hexagonal zirconium(II) oxide, Pt incorporated on the Zr sublattice (6-fold site), sublattice concentration 1/27 by DFT-HSE06 → density of states within about 0.4 eV of the Fermi level 0.174 states/eV per atom
Mg2HfZrRh4 in P4/mmm, neutral Rh vacancy, 32-atom cell by r2SCAN+SOC → density of states within about 0.4 eV of the Fermi level 0.377 states/eV per atom